First-principles data

| formula | symmetry | case | theory | remark | result |
|---|---|---|---|---|---|
| Cu14ZnGe | Amm2 | V_Cu^{×} (site 4 of 7), 48-atom cell | HISS | - | electronic density of states near the Fermi level (within about 0.4 eV) 0.217 states/eV per atom |
| YPdBC | P4/nmm | neutral B-on-C antisite, 32-atom cell | HSE06 | - | electronic density of states near the Fermi level (within about 0.4 eV) 0.154 states/eV per atom |
| Mg15Bi | P-6m2 | V_Mg^{×} (site 4 of 5), 32-atom cell | mBEEF | - | electronic density of states near the Fermi level (within about 0.4 eV) 0.405 states/eV per atom |
| Ca3Au9Sn2 | C2/m | - | r2SCAN | - | electronic density of states near the Fermi level (within about 0.4 eV) 0.352 states/eV per atom |
| Y2AlCo2Ir | C2/m | - | WC | - | electronic density of states near the Fermi level (within about 0.4 eV) 1.049 states/eV per atom |
| PdAg8 | I4/mmm | - | TASK | - | electronic density of states near the Fermi level (within about 0.4 eV) 0.196 states/eV per atom |
| CaLa2Si2 | P4/mbm | - | PBEsol | - | electronic density of states near the Fermi level (within about 0.4 eV) 0.615 states/eV per atom |
| Ca2Ni4ZnP3 | P-4m2 | C_i^{×}, 30-atom cell | PBEsol | - | electronic density of states near the Fermi level (within about 0.4 eV) 0.457 states/eV per atom |
| YCuSi | P6_3/mmc | - | MS1 | - | electronic density of states near the Fermi level (within about 0.4 eV) 0.430 states/eV per atom |
| Cu8GaAl2 | P-1 | - | HSE12 | - | electronic density of states near the Fermi level (within about 0.4 eV) 0.200 states/eV per atom |
| LaPdZn2Si | Imm2 | In_Si, 20% In | SOGGA | - | electronic density of states near the Fermi level (within about 0.4 eV) 0.530 states/eV per atom |
| Y6IrRhO14 | C2 | - | mBEEF | - | electronic density of states near the Fermi level (within about 0.4 eV) 0.566 states/eV per atom |
| Ba3Ir4Ge4 | I-42m | - | HSE06 | - | electronic density of states near the Fermi level (within about 0.4 eV) 0.446 states/eV per atom |
| Hf5Zr3C8 | P3m1 | V_C^{×} (site 8 of 8), 48-atom cell | r2SCAN+SOC | - | electronic density of states near the Fermi level (within about 0.4 eV) 0.224 states/eV per atom |
| Sr2Ca2Au | C2/m | - | HSE06 | - | electronic density of states near the Fermi level (within about 0.4 eV) 0.825 states/eV per atom |
| Ca2Mg2Ag5Au3In4 | Cm | - | r2SCAN | - | electronic density of states near the Fermi level (within about 0.4 eV) 0.322 states/eV per atom; mixing energy relative to CaMgAu4In2 and CaMgAg4In2 in the R-3m structure -5.715 meV atom⁻¹ |
| MgGa2 | I4/mmm | - | r2SCAN | - | electronic density of states near the Fermi level (within about 0.4 eV) 0.366 states/eV per atom |
| Ba2Zn2SiSn | P-6m2 | Sr_Ba, 1 in 8 | GAM | - | electronic density of states near the Fermi level (within about 0.4 eV) 0.403 states/eV per atom |
| Nb2MoReS8 | Imm2 | Bi_S (site 3 of 4), 1 in 16 | rVV10 | doubtful: the average over energy may be far from the value at the Fermi level itself, and can even change the other way | electronic density of states near the Fermi level (within about 0.4 eV) 0.588 states/eV per atom |
| TiAu2Sn | P4/mmm | - | r2SCAN | - | electronic density of states near the Fermi level (within about 0.4 eV) 0.651 states/eV per atom |
| TaW2Mo | P4mm | V_Mo^{×}, 32-atom cell | HSE06 | - | electronic density of states near the Fermi level (within about 0.4 eV) 0.455 states/eV per atom |
| CrPt6Sb | P4/mmm | V_Sb^{×}, 32-atom cell | PBEsol | - | electronic density of states near the Fermi level (within about 0.4 eV) 1.033 states/eV per atom; DOS spin polarization near E_F 44.47 %; highest spin magnetic moment among all atomic sites 2.772 Bohr magnetons |
| RuRh3 | I4/mmm | Ru_Rh^{×} (site 1 of 2), 32-atom cell | MS0 | - | electronic density of states near the Fermi level (within about 0.4 eV) 1.098 states/eV per atom |
| LaPdPb | P31m | - | HSE06 | - | electronic density of states near the Fermi level (within about 0.4 eV) 0.312 states/eV per atom |
| Ca3Cu2O5 | Immm | - | HSE06 | - | electronic density of states near the Fermi level (within about 0.4 eV) 0.153 states/eV per atom |
| Mg6TlIn3Ga6 | C2 | - | r2SCAN | - | electronic density of states near the Fermi level (within about 0.4 eV) 0.359 states/eV per atom |
| HfV8W3 | P3m1 | Hf_V^{×} (site 1 of 4), 36-atom cell | PBEsol | - | electronic density of states near the Fermi level (within about 0.4 eV) 0.745 states/eV per atom |
| Ba3AlSb2O9 | P-3m1 | N_O (next to 2 Sb), 1 in 18 | PBEsol | - | electronic density of states near the Fermi level (within about 0.4 eV) 0.041 states/eV per atom |
| LaFeCN | P4/nmm | - | r2SCAN | - | electronic density of states near the Fermi level (within about 0.4 eV) 0.399 states/eV per atom |
| HfZr2MoN4 | P3m1 | - | HSEsol | - | electronic density of states near the Fermi level (within about 0.4 eV) 0.398 states/eV per atom |
| Sr2PtZn3Ge4 | P-4m2 | V_Ge^{×} (site 1 of 3), 30-atom cell | r2SCAN | - | electronic density of states near the Fermi level (within about 0.4 eV) 0.320 states/eV per atom |
| Sr2PdNi3As4 | P-4m2 | Sb_As (site 3 of 3), 5% Sb | r2SCAN | - | electronic density of states near the Fermi level (within about 0.4 eV) 0.544 states/eV per atom |